Simulation summary

With r²SCAN+rVV10, we obtain for rhombohedral Sb2 Zn7 [R-3m, #166] a width of the spectral range with hyperbolic behavior of 0.00 eV, a chroma √(a*² + b*²) of 1, a L* value of 93, an a* value of 0.00, a CIELAB yellow-blue coordinate b* of 1 and a minimum principal-axis plasma energy ħω_p,min of 6.98 eV. Calculations on tetragonal Ac1 C2 [I4/mmm, #139] with DFT (r2SCAN) yield a magnetic moment per atom of 0.00 μ_B/atom. With anisotropic Eliashberg theory in PBEsol, we obtain for SrPdSi [P213] a superconducting transition temperature from anisotropic Eliashberg theory of 0.0 K. With DFT (r2SCAN), we obtain for RbK2ScV2O8 [P-3m1] a static dielectric constant ε0 of 10.6.